{"formula": "zinc blende BP", "sg": "F-43m, No. 216", "case": "substitutional hafnium impurity at the boron site, defect charge +1, Hf relaxes away from the ideal site", "xc": "HSE06", "remark": "from a small supercell, whose images affect the defect strongly", "length of each of the 3 shortest Hf–P contacts, counting neighbors of Hf and of its unrelaxed position [Å]": 2.31, "k_stretch(Hf–P) for the 3 nearest P neighbouring Hf or its starting site [eV/Å²]": 18.9, "length of each of the 3 shortest Hf–B contacts, counting neighbors of Hf and of its unrelaxed position [Å]": 2.56, "k_stretch(Hf–B) for the 3 nearest B neighbouring Hf or its starting site [eV/Å²]": 2.7, "Hf–P distance (4th nearest P among the neighbors of Hf and of its original site) [Å]": 2.71, "Hf–P bond-stretching force constant (4th closest P atom among the neighbours of Hf and of its original site) [eV/Å²]": 4.4}
{"formula": "zinc blende GaP", "sg": "F-43m, No. 216", "case": "substitutional hafnium impurity at the gallium site, in the q = +1 charge state", "xc": "PBEsol", "remark": "from a small supercell, whose images affect the defect strongly", "separation between the hafnium atom and each of its 4 nearest phosphorus atoms [Å]": 2.48, "Hf–P stretching force constant for the 4 nearest P neighbors [eV/Å²]": 9.6}